First-principles data

[r2SCAN] Sr₂RhPdAl₆ intermetallic (R-3m): average Sr Bader charge = 1.35 e, average Rh Bader charge = -4.52 e, average Pd Bader charge = -3.67 e, average Al Bader charge = 0.92 e